Computed values

3C-carborundum in F-43m, No. 216, cadmium incorporated on the carbon sublattice (Cd(C)), charge state +4 by PBEsol (partly with r²SCAN force constants) + T-matrix (remark: not checked against measurements; the defect's scattering is probably a little low; a weak resonance can come from the cell's size; from a small supercell, whose images affect the defect strongly) -> ν_res for phonon scattering 1.6 THz
C in Fd-3m, Ni on C's site, charge +1, 1 unpaired electron by r²SCAN + T-matrix (remark: not checked against measurements; leaves out scattering by the defect's spin or reorientation; rough, as its spin state depends on the k-points; rough, as a distortion around the defect is nearly unstable) -> ν_res for phonon scattering 2.8 THz